V6Mo (R-3) was studied in MACE-MPA-0 (machine-learned potential), where its formation energy equals -0.04 eV per atom.
Sc2LiGa2 (P4/mbm) was studied in HSE06, where its computed band gap equals 0.00 eV.
Within r2SCAN, an Y8Al(100) slab (I4/mmm) (10.4 Å film) is found to have a work function of 3.05 eV.
Within PBEsol, a Nb atom occupying a vanadium lattice site (Nb_V) in HfVF6 (Fm-3m) (1 in 4) (remark: doubtful: a missing or small moment may come from starting with too little spin, or none) is found to have a net spin moment of the cell of 6 μB.
A neutral C interstitial defect (C_i) in CoNiSi4 (Pmmn) (24-atom cell, from the pure elements) was studied in AM05 (remark: doubtful: it includes the strain energy of another functional's geometry), where its formation energy equals 4.07 eV.
LuY2Fe3Co6 (R-3m) was studied in N12 (remark: doubtful: it includes the strain energy of another functional's geometry), where its energy of mixing from LuY2Fe9 and LuY2Co9 in the R-3m structure equals -47.96 meV/atom.
A (101) surface slab of Ag2In (about 8 Å thick ({610} on the underlying cubic axes), with Bi for the outermost In) was studied in BEEF-vdW, where its work function equals 4.32 eV.
Within r2SCAN-L, Z-phase NbCrN is found to have a density of states within about 0.4 eV of the Fermi level of 0.399 states/eV per atom.
Cs2MoO2S2 (C2/c) was studied in HSE06, where its computed band gap equals 3.39 eV.
A (110) surface slab of Ta2NbRu2Cu (about 8 Å thick, with Ni for the outermost Ru) was studied in HSE06, where its density of states within about 0.2 eV of the Fermi level equals 0.518 states/eV per atom.
A vanadium atom occupying a Ge lattice site in α-PbO2-type GeO2 (1 in 8) was studied in WC, where its net spin moment of the cell equals 1 μB and its largest spin moment on one atom equals 0.915 μB.
Within PBEsol, Cd substituting for Zn in KLiZnO2 (C2/m) (1 in 6) is found to have a substitution energy of 1.19 eV.
a Ti2Co(100) slab (I4/mcm) (11.6 Å film) was studied in HSE06 (remark: doubtful: it includes the strain energy of another functional's geometry), where its surface energy equals 2.35 J/m².
A (001) surface slab of Sr3AgIn (about 11 Å thick ({110} on the underlying tetragonal axes)) was studied in vdW-DF-C09 (remark: doubtful), where its density of states within about 0.2 eV of the Fermi level equals 0.923 states/eV per atom.
The (11-20) surface of Pd2TeSe6 (P-31m) (10.1 Å film) was studied in HSE06 (remark: doubtful: it includes the strain energy of another functional's geometry), where its surface energy equals -0.09 J/m².
Within PET-OMat-S (machine-learned potential), ordered Zn0.6Cd0.2Hg0.2Se0.2Te0.8 (Pm) is found to have a formation energy of -0.41 eV per atom.